Simulation summary

2H-MoSe₂ (space group P63/mmc) with C replacing 2.08% of the Se atoms (6.7×10²⁰ cm⁻³), bulk layered host, neutral dopants in periodic supercell geometry, lattice parameters held at undoped r2SCAN+rVV10 values, site sym. 3m by r2SCAN+rVV10 (remark: not checked against measurements) -> mean nearest-neighbour distance of carbon 2.022 Å, displacement of the C atom from its ideal lattice site 0.89 Å, average distance from the original host atom to its nearest neighbors before substitution 2.530 Å